Calculated properties

[DFT (LDA)] SbCl3 (P-31m): computed smallest direct gap = 2.215 eV
[DFT (LDA)] K2GeBr6 (I4/m) (remark: doubtful): hole mass (harmonic mean over directions) = 1.195 m_e
[DFT-PBEsol] Sb2RuFeO6 (Cm), -1.5% uniaxial strain along [100]: volume = 12.9 Å³/atom
[HISS] NiWSe4 (P2/c, #13), uniaxial strain ∥ [100]: +1.5%, transverse dimensions constant: computed band gap = 0.00 eV